PBEsol run on barium-doped ZrO2, antipolar orthorhombic phase (Pbca), 6.25% of cation sites doped, 3.12% of oxygen sites vacant as compensation, epitaxially strained to the (001) plane of the polar phase at +2% biaxial strain, in its own lowest-energy orientation, single Zr30Ba2O62 SQS (remark: not checked against measurements) finished: shortest edge length of the pseudo-cubic unit cell = 4.969 angstrom, second-longest pseudocubic lattice parameter = 5.150 angstrom, longest edge of the pseudocubic cell = 5.405 angstrom
LDA run on La+P co-substituted Hf0.5Zr0.5O2 with the tetragonal P42/nmc structure (cation-site fractions: 3.12% La, 3.12% P), fully relaxed Hf15Zr15LaPO64 supercell, one special quasi-random structure (remark: not checked against measurements) finished: shortest edge length of the pseudo-cubic unit cell = 5.033 angstrom, second-longest pseudocubic lattice parameter = 5.044 angstrom, longest edge of the pseudocubic cell = 5.118 angstrom
LDA run on polar orthorhombic ZrO2 (space group 29) with cation-site In at 6.25% and compensating O vacancies on 1.56% of the O sublattice, epitaxially strained to the (001) plane of the polar phase at 0% biaxial strain, in its own lowest-energy orientation, single Zr30In2O63 SQS (remark: not checked against measurements) finished: shortest edge length of the pseudo-cubic unit cell = 5.025 angstrom, second-longest pseudocubic lattice parameter = 5.049 angstrom, longest edge of the pseudocubic cell = 5.212 angstrom
PBEsol run on Sc,W co-doped antipolar orthorhombic Pbca HfO2 with 12.5% Sc and 6.25% W on the cation sites, fully relaxed Hf26Sc4W2O64 supercell, one special quasi-random structure (remark: not checked against measurements) finished: shortest edge length of the pseudo-cubic unit cell = 4.977 angstrom, second-longest pseudocubic lattice parameter = 5.035 angstrom, longest edge of the pseudocubic cell = 5.203 angstrom
HSE06 run on m-Hf0.5Zr0.5O2 (space group P21/c) with substitutional Sc at 3.12% of cation sites and F at 1.56% of anion sites, fully relaxed Zr16Hf15ScO63F supercell, one special quasi-random structure (remark: not checked against measurements) finished: shortest edge length of the pseudo-cubic unit cell = 5.141 angstrom, second-longest pseudocubic lattice parameter = 5.183 angstrom, longest edge of the pseudocubic cell = 5.313 angstrom
r2SCAN run on antipolar orthorhombic (Pbca) HfO2 with Si on 6.25% of the cation sites and Ti on 6.25% of the cation sites, stress-free, one quasi-random Hf28Si2Ti2O64 cell (remark: not checked against measurements) finished: shortest edge length of the pseudo-cubic unit cell = 4.962 angstrom, second-longest pseudocubic lattice parameter = 5.052 angstrom, longest edge of the pseudocubic cell = 5.178 angstrom
LDA run on scandium-doped HfO2, antipolar orthorhombic phase (Pbca), 6.25% of cation sites doped, 1.56% of oxygen sites vacant as compensation, epitaxially strained to the (001) plane of the polar phase at +2% biaxial strain, in its own lowest-energy orientation, single Hf30Sc2O63 SQS (remark: not checked against measurements) finished: shortest edge length of the pseudo-cubic unit cell = 4.876 angstrom, second-longest pseudocubic lattice parameter = 5.076 angstrom, longest edge of the pseudocubic cell = 5.278 angstrom
r²SCAN+rVV10 run on Hf0.25Zr0.75O2 with the monoclinic P21/c structure, Al acceptors on 12.5% of the cation sublattice, O-site vacancies (3.12%) providing charge compensation, fully relaxed Zr21Hf7Al4O62 supercell, one special quasi-random structure (remark: not checked against measurements) finished: shortest edge length of the pseudo-cubic unit cell = 5.044 angstrom, second-longest pseudocubic lattice parameter = 5.178 angstrom, longest edge of the pseudocubic cell = 5.216 angstrom
LDA run on tetragonal (P42/nmc) HfO2 with Ca on 6.25% of the cation sites and W on 6.25% of the cation sites, stress-free, one quasi-random Hf28Ca2W2O64 cell (remark: not checked against measurements; the tetragonal cell is distorted, and is tetragonal only on average) finished: shortest edge length of the pseudo-cubic unit cell = 5.029 angstrom, second-longest pseudocubic lattice parameter = 5.055 angstrom, longest edge of the pseudocubic cell = 5.096 angstrom
r2SCAN run on beryllium-doped o-HfO2 (Pbcn), dopant content 3.12% of cation sites, compensating oxygen-vacancy content 1.56% of oxygen sites, epitaxially strained to the (001) plane of the polar phase at 0% biaxial strain, in its own lowest-energy orientation, single Hf31BeO63 SQS (remark: not checked against measurements) finished: shortest edge length of the pseudo-cubic unit cell = 5.045 angstrom, second-longest pseudocubic lattice parameter = 5.248 angstrom, longest edge of the pseudocubic cell = 5.617 angstrom
PBEsol run on non-polar orthorhombic (Pbcn) HfO2 with Ba on 3.12% of the cation sites and W on 3.12% of the cation sites, stress-free, one quasi-random Hf30BaWO64 cell (remark: not checked against measurements) finished: shortest edge length of the pseudo-cubic unit cell = 4.924 angstrom, second-longest pseudocubic lattice parameter = 5.210 angstrom, longest edge of the pseudocubic cell = 5.715 angstrom
LDA run on gadolinium-doped HfO2, antipolar orthorhombic phase (Pbca), 6.25% of cation sites doped, 1.56% of oxygen sites vacant as compensation, epitaxially strained to the (001) plane of the polar phase at +3% biaxial strain, in its own lowest-energy orientation, single Hf30Gd2O63 SQS (remark: not checked against measurements) finished: shortest edge length of the pseudo-cubic unit cell = 4.861 angstrom, second-longest pseudocubic lattice parameter = 5.145 angstrom, longest edge of the pseudocubic cell = 5.355 angstrom
PBEsol run on La,Nb co-doped antipolar orthorhombic Pbca ZrO2 with 6.25% La and 6.25% Nb on the cation sites, epitaxially strained to the (001) plane of the polar phase at -2% biaxial strain, in its own lowest-energy orientation, single Zr28La2Nb2O64 SQS (remark: not checked against measurements) finished: shortest edge length of the pseudo-cubic unit cell = 4.985 angstrom, second-longest pseudocubic lattice parameter = 5.172 angstrom, longest edge of the pseudocubic cell = 5.270 angstrom
LDA run on polar orthorhombic (Pca21) ZrO2 with Al on 12.5% of the cation sites and compensating vacancies on 3.12% of the O sites, clamped to the polar phase's (001) plane at 0% biaxial strain, in its own lowest orientation, one quasi-random Zr28Al4O62 cell (remark: not checked against measurements; the best-oriented polar phase is strongly distorted) finished: shortest edge length of the pseudo-cubic unit cell = 4.984 angstrom, second-longest pseudocubic lattice parameter = 4.992 angstrom, longest edge of the pseudocubic cell = 5.170 angstrom
PBEsol run on Hf0.5Zr0.5O2 in the tetragonal P42/nmc structure with Pr replacing 12.5% of the cations, charge-balanced by vacancies on 3.12% of the O sites, fully relaxed Hf14Zr14Pr4O62 supercell, one special quasi-random structure (remark: not checked against measurements; the tetragonal cell is distorted, and is tetragonal only on average) finished: shortest edge length of the pseudo-cubic unit cell = 5.127 angstrom, second-longest pseudocubic lattice parameter = 5.130 angstrom, longest edge of the pseudocubic cell = 5.165 angstrom
PBEsol run on calcium-doped Hf0.5Zr0.5O2, antipolar orthorhombic phase (Pbca), 6.25% of cation sites doped, 3.12% of oxygen sites vacant as compensation, epitaxially strained to the (111) plane of the polar phase at 0% biaxial strain, in its own lowest-energy orientation, single Hf15Zr15Ca2O62 SQS (remark: not checked against measurements) finished: shortest edge length of the pseudo-cubic unit cell = 5.016 angstrom, second-longest pseudocubic lattice parameter = 5.100 angstrom, longest edge of the pseudocubic cell = 5.252 angstrom
LDA run on antipolar orthorhombic Pbca Hf0.5Zr0.5O2 with 3.12% uncompensated O vacancies on the O sites, epitaxially strained to the (111) plane of the polar phase at 0% biaxial strain, in its own lowest-energy orientation, single Hf16Zr16O62 SQS (remark: not checked against measurements) finished: shortest edge length of the pseudo-cubic unit cell = 4.979 angstrom, second-longest pseudocubic lattice parameter = 4.994 angstrom, longest edge of the pseudocubic cell = 5.194 angstrom
r2SCAN run on monoclinic (P21/c) Hf0.5Zr0.5O2 with Sc on 9.38% of the cation sites and P on 9.38% of the cation sites, stress-free, one quasi-random Hf13Zr13Sc3P3O64 cell (remark: not checked against measurements) finished: shortest edge length of the pseudo-cubic unit cell = 5.137 angstrom, second-longest pseudocubic lattice parameter = 5.213 angstrom, longest edge of the pseudocubic cell = 5.378 angstrom
r2SCAN run on lanthanum-doped ZrO2, antipolar orthorhombic phase (Pbca), 12.5% of cation sites doped, 3.12% of oxygen sites vacant as compensation, epitaxially strained to the (001) plane of the polar phase at -2% biaxial strain, in its own lowest-energy orientation, single Zr28La4O62 SQS (remark: not checked against measurements) finished: shortest edge length of the pseudo-cubic unit cell = 5.047 angstrom, second-longest pseudocubic lattice parameter = 5.190 angstrom, longest edge of the pseudocubic cell = 5.339 angstrom
r²SCAN+rVV10 run on polar orthorhombic (Pca21) Hf0.5Zr0.5O2 with Sr on 3.12% of the cation sites and compensating vacancies on 1.56% of the O sites, clamped to the polar phase's (001) plane at -3% biaxial strain, in its own lowest orientation, one quasi-random Zr16Hf15SrO63 cell (remark: not checked against measurements) finished: shortest edge length of the pseudo-cubic unit cell = 4.895 angstrom, second-longest pseudocubic lattice parameter = 5.104 angstrom, longest edge of the pseudocubic cell = 5.319 angstrom
LDA run on Hf0.25Zr0.75O2 with the monoclinic P21/c structure, La acceptors on 12.5% of the cation sublattice, O-site vacancies (3.12%) providing charge compensation, fully relaxed Zr21Hf7La4O62 supercell, one special quasi-random structure (remark: not checked against measurements) finished: shortest edge length of the pseudo-cubic unit cell = 5.160 angstrom, second-longest pseudocubic lattice parameter = 5.212 angstrom, longest edge of the pseudocubic cell = 5.287 angstrom
r2SCAN run on Mg+W co-substituted ZrO2 with the tetragonal P42/nmc structure (cation-site fractions: 6.25% Mg, 6.25% W), fully relaxed Zr28Mg2W2O64 supercell, one special quasi-random structure (remark: not checked against measurements; the tetragonal cell is distorted, and is tetragonal only on average) finished: shortest edge length of the pseudo-cubic unit cell = 5.083 angstrom, second-longest pseudocubic lattice parameter = 5.089 angstrom, longest edge of the pseudocubic cell = 5.280 angstrom
LDA run on polar orthorhombic Hf0.5Zr0.5O2 (space group 29) with cation-site Gd at 12.5% and compensating O vacancies on 3.12% of the O sublattice, epitaxially strained to the (001) plane of the polar phase at +2% biaxial strain, in its own lowest-energy orientation, single Hf14Zr14Gd4O62 SQS (remark: not checked against measurements) finished: shortest edge length of the pseudo-cubic unit cell = 4.982 angstrom, second-longest pseudocubic lattice parameter = 5.144 angstrom, longest edge of the pseudocubic cell = 5.310 angstrom
r²SCAN+rVV10 run on monoclinic HfO2, space group P21/c, anion-doped with carbon (1.56% of anion sites) and containing 1.56% compensating oxygen vacancies, σ = 0, Hf32CO62 supercell (remark: not checked against measurements) finished: shortest edge length of the pseudo-cubic unit cell = 5.103 angstrom, second-longest pseudocubic lattice parameter = 5.178 angstrom, longest edge of the pseudocubic cell = 5.284 angstrom
r²SCAN+rVV10 run on lanthanum-doped ZrO2, antipolar orthorhombic phase (Pbca), 6.25% of cation sites doped, 1.56% of oxygen sites vacant as compensation, epitaxially strained to the (111) plane of the polar phase at +3% biaxial strain, in its own lowest-energy orientation, single Zr30La2O63 SQS (remark: not checked against measurements) finished: shortest edge length of the pseudo-cubic unit cell = 5.156 angstrom, second-longest pseudocubic lattice parameter = 5.167 angstrom, longest edge of the pseudocubic cell = 5.342 angstrom
LDA run on polar Pca2₁ orthorhombic ZrO2, polar-phase (011) in-plane lattice, ε_∥ = +1%, this phase in its lowest-energy epitaxial orientation (remark: not checked against measurements) finished: shortest edge length of the pseudo-cubic unit cell = 5.015 angstrom, second-longest pseudocubic lattice parameter = 5.037 angstrom, longest edge of the pseudocubic cell = 5.266 angstrom
r²SCAN+rVV10 run on antipolar Pbca-HfO2 with 6.25% of the host cations replaced by tin, epitaxially strained to the (001) plane of the polar phase at -2% biaxial strain, in its own lowest-energy orientation, single Hf30Sn2O64 SQS (remark: not checked against measurements) finished: shortest edge length of the pseudo-cubic unit cell = 4.915 angstrom, second-longest pseudocubic lattice parameter = 5.130 angstrom, longest edge of the pseudocubic cell = 5.222 angstrom
PBEsol run on scandium-doped HfO2, antipolar orthorhombic phase (Pbca), 12.5% of cation sites doped, 3.12% of oxygen sites vacant as compensation, epitaxially strained to the (111) plane of the polar phase at 0% biaxial strain, in its own lowest-energy orientation, single Hf28Sc4O62 SQS (remark: not checked against measurements) finished: shortest edge length of the pseudo-cubic unit cell = 5.022 angstrom, second-longest pseudocubic lattice parameter = 5.051 angstrom, longest edge of the pseudocubic cell = 5.202 angstrom
HSE06 run on Hf0.5Zr0.5O2 with the monoclinic P21/c structure, Na acceptors on 6.25% of the cation sublattice, O-site vacancies (4.69%) providing charge compensation, fully relaxed Hf15Zr15Na2O61 supercell, one special quasi-random structure (remark: not checked against measurements) finished: shortest edge length of the pseudo-cubic unit cell = 5.146 angstrom, second-longest pseudocubic lattice parameter = 5.188 angstrom, longest edge of the pseudocubic cell = 5.321 angstrom
r2SCAN run on ZrO2 in the tetragonal P42/nmc structure with Nd replacing 6.25% of the cations, charge-balanced by vacancies on 1.56% of the O sites, epitaxially strained to the (001) plane of the polar phase at -2% biaxial strain, in its own lowest-energy orientation, single Zr30Nd2O63 SQS (remark: not checked against measurements) finished: shortest edge length of the pseudo-cubic unit cell = 4.994 angstrom, second-longest pseudocubic lattice parameter = 5.205 angstrom, longest edge of the pseudocubic cell = 5.242 angstrom
r²SCAN+rVV10 run on potassium-doped HfO2, antipolar orthorhombic phase (Pbca), 6.25% of cation sites doped, 4.69% of oxygen sites vacant as compensation, fully relaxed Hf30K2O61 supercell, one special quasi-random structure (remark: not checked against measurements) finished: shortest edge length of the pseudo-cubic unit cell = 4.982 angstrom, second-longest pseudocubic lattice parameter = 5.112 angstrom, longest edge of the pseudocubic cell = 5.237 angstrom
r2SCAN run on polar orthorhombic (Pca21) ZrO2 with N on 3.12% of the anion sites and compensating vacancies on 1.56% of the O sites, clamped to the polar phase's (111) plane at +2% biaxial strain, in its own lowest orientation, Zr32O61N2 cell (remark: not checked against measurements) finished: shortest edge length of the pseudo-cubic unit cell = 5.121 angstrom, second-longest pseudocubic lattice parameter = 5.139 angstrom, longest edge of the pseudocubic cell = 5.328 angstrom